Simulation summary

Compound & Case & Functional & Remark & Segregation energy of Ca from the film's middle, negative if favorable [eV per Ca] \\
\hline
isolated ZnO(10-10) slab of 6 cation planes built from the P6_3mc wurtzite phase & 2x1 cell, bare film, Ca-doped at 1 Zn sites, cell area 34 Å², dopants at the surface cation sites & r²SCAN on r²SCAN+rVV10 geometries & the same calculation in r2SCAN+rVV10 missed its lab check & -0.461 \\